Computed values

| Compound | Symmetry | System | Theory | Remark | Result |
|---|---|---|---|---|---|
| low-cristobalite SiO<sub>2</sub>(101) carrying 4.9 single (Q³) SiOH groups per 100 Å² | - | reaction O-SiMe2(OMe)* + H2O → O-SiMe2(OH)* + MeOH (co-reactant's ligand exchange; following O-H* + SiMe2(OMe)2 → O-SiMe2(OMe)* + MeOH; the grafted Si is bonded to one O of the surface), periodic cell with a 1.63 nm² cross section | transition-state theory on RPBE//r2SCAN+rVV10 | r2SCAN+rVV10 missed its lab check on barriers; a higher saddle may lie on the way | lg(r/s⁻¹) per vacant site for reaction from the gas phase at 100 °C and 1 Torr -14.9; lg(r/s⁻¹) per vacant site for reaction from the gas phase at 200 °C and 1 Torr -11.6; lg(r/s⁻¹) per vacant site for reaction from the gas phase at 300 °C and 1 Torr -9.4; lg(r/s⁻¹) per vacant site for reaction from the gas phase at 400 °C and 1 Torr -7.8; log10 surface reaction rate constant (s⁻¹, from the adsorbed state, 100 °C) -8.9; log10 surface reaction rate constant (s⁻¹, from the adsorbed state, 200 °C) -4.5 |
| TiSi2 | Cmcm | dissolved Ga, rich limits set by the pure elements or spontaneous vacancies, ignoring other compounds | optB86b-vdW on r2SCAN geometries | not checked against measurements | equilibrium activation energy for diffusion by the interstitial mechanism, relative to its most stable site (Ti-rich limit) 6.13 eV; equilibrium activation energy for diffusion by the interstitial mechanism, relative to its most stable site (Si-rich limit) 5.28 eV |
| unsupported (011) nanosheet comprising 8 cationic layers of orthorhombic Pbcn-HfO<sub>2</sub> | - | Miller indices referred to a 4.9 × 5.7 × 5.2 Å cell, 3 H<sub>2</sub>O adsorbed per 38 Å² surface cell on each side | one-shot HSE06 on r2SCAN+rVV10 orbitals and geometries | not checked against measurements; sensitive to the arrangement of H | ionisation energy change ΔIE from the bare film (bulk band-edge reference, two-face average) -1.31 eV |
| bare TiN(100) | - | C atom (in C3H7O; bonded to H, O and 2 C) of the adsorbed product of the step Ti(OiPr)4 → Ti(OiPr)3* + OiPr*, coverage 0.86 per nm² | r2SCAN ΔSCF on r2SCAN+rVV10 geometries | not checked against measurements; not fully relaxed in its magnetic state; the product may have lower forms; the hole is probably overscreened in this small cell | core-level C 1s binding-energy shift (relative to C bonded to H, O and 2 C in gaseous Ti(OiPr)4, after adding the adsorbate-free surface's work function) -1.53 eV; final-state (screening) part of the C 1s shift (relative to C bonded to H, O and 2 C in gaseous Ti(OiPr)4, after adding the adsorbate-free surface's work function) -1.79 eV |
| amorphous indium gallium zinc oxide with an atomic ratio of In:Ga:Zn = 3:2:1 | - | Zn atom (bonded to 4 O; 3.90 Å from the defect) at interstitial H (charge -1; as a hydroxyl; nearest metals Ga at 2.4 Å, In at 2.7 Å, Ga at 2.8 Å, Ga at 3.0 Å and Ga at 3.0 Å) | DFT-r2SCAN | such values missed their lab check; a learned potential made the glass; metals trap two of the electrons, and in HSE06 such forms are almost never as stable as charge +1 | ⁶⁷Zn quadrupolar coupling constant C_Q -23.3 MHz; η (EFG) 0.45 |
| single Si vacancy in the near-interface region of HfSiO<sub>4</sub> on (001)-oriented Si | - | Si side of interface 1 (upper Si(001) face adjoining HfSiO<sub>4</sub>), depth 4.6 Å, site with 4 Si neighbors | DFT-HSE06 | one site in one model; one charge is only metastable; a nearby site is lower; a lower state of another sort isn't counted; not converged with the cell's size; this method missed its lab check | energy of the +2/+1 charge transition level above the valence-band maximum of silicon -0.17 eV; separation of the Si conduction-band bottom from the +2/+1 charge-state transition level, E<sub>CBM</sub> − ε 1.29 eV; +2/+1 trap level above the valence band edge of amorphous HfSiO<sub>4</sub> 2.64 eV; trap depth below the conduction band of amorphous HfSiO<sub>4</sub>, +2/+1 transition 3.26 eV |
| amorphous In-Zn-O with In:Zn = 1:1 | - | Zn atom (bonded to 5 O; to 4 O without the defect; 3.86 Å from the defect) at an O vacancy (charge +2; the missing O was bonded to 4 In; nearest metals In at 2.3 Å, In at 2.5 Å, In at 2.7 Å, In at 2.8 Å and Zn at 3.1 Å) | LAK on r2SCAN geometries | such values missed their lab check; a learned potential made the glass; includes a lasting rearrangement of the glass | ⁶⁷Zn quadrupolar coupling constant C_Q -21.3 MHz |
| Ni<sub>2</sub>Si (dinickel silicide) | Pnma, no. 62 | vacancy-mediated Al diffusion, Ni sublattice, paired with V_Ni, lattice parameters b < a < c | DFT-r2SCAN | - | aluminum Bader net charge in the minimum-energy state 2.20 e; m_Al, lowest-energy state 0 μB; defect relaxation volume in the ground state -0.7 Å3; d<sub>min</sub>(Al-Ni) in the lowest-energy configuration 2.43 Å; d<sub>min</sub>(Al-Si) in the lowest-energy configuration 2.51 Å |
| β-gallium(III) oxide | - | S-for-O substitution (S<sub>O</sub>), 4i site, CN = 3 (Ga), d<sub>avg</sub> = 1.91 Å, optimal growth limit for incorporation, with μ_S − μ_S(elemental) = 0 eV and μ_O − μ_O(elemental) = -2.13 eV | r2SCAN with HSE06 band edges | a lower state may be missing; an unsure finite-size correction; not checked against measurements | ΔE<sub>f</sub>(q = +6) with the Fermi energy at the VBM -6.57 eV; ΔE<sub>f</sub>(q = +4) with the Fermi energy at the VBM -3.89 eV |
| a-Si<sub>3</sub>N<sub>4</sub> with F and NH (rearranged structure) | - | one impact of a neutral 25 eV Ne atom, θ = 0°, impact point 0.1 Å from the uppermost Si atom, impact parameter 0.69 Å to an F at +0.6 Å and 0.10 Å to an Si at −0.8 Å relative to the top, T<sub>s</sub> = 0 K, depth positive below the highest host atom, negative above | r2SCAN molecular dynamics | one trajectory, not a mean; a learned potential made the glass | projectile depth d(t = 0.8 fs) -3.37 Å; projectile depth d(t = 5 fs) -2.72 Å; projectile depth d(t = 9.3 fs) -2.07 Å; projectile depth d(t = 13.2 fs) -1.57 Å; projectile depth d(t = 15.8 fs) -1.37 Å; projectile depth d(t = 22.7 fs) -0.99 Å |
| amorphous HfO2 on monolayer WS2 | - | Hf atom (bonded to 5 O at 1.92 to 2.19 Å; 2.5 Å from the defect's centre; 6.7 Å into the amorphous HfO2 from the interface) at an O vacancy (charge +2; 5.2 Å into the amorphous HfO2 from the interface) in a stack | PBEsol ΔSCF on HSE06+D3(BJ) geometries | atoms' shifts narrowly missed their lab check; one small model of the interface; includes a wider rearrangement of the stack; the frozen core made Hf's shifts 21% too large in test molecules | XPS binding-energy shift of Hf 4f from the same atom's defect-free value 0.61 eV; initial-state contribution to the Hf 4f core-level shift relative to the same atom without the defect 0.63 eV; final-state contribution to the Hf 4f core-level shift relative to the same atom without the defect -0.02 eV |
| cleavage of the Si-N bond in SiF<sub>3</sub>-NHSiH<sub>3</sub> (a Si3N4 model cluster) by aqueous F⁻ | - | microsolvated by 6 extra waters, 1 mol/L etchant, associative route | ωB97M-V/C-PCM//B3LYP-D4 | this method missed its lab check; another path, with a much lower barrier, may be taken instead; ωB97M-V's Si-N barriers are far below those from measured etch rates | Gibbs free energy of activation ΔG‡ at 25 °C for the greatest climb from the reactants or any previously reached minimum 34.1 kJ mol⁻¹; log₁₀(k<sub>TST</sub>/s⁻¹) per bond (25 °C, [etchant] = 1 M) 6.8 |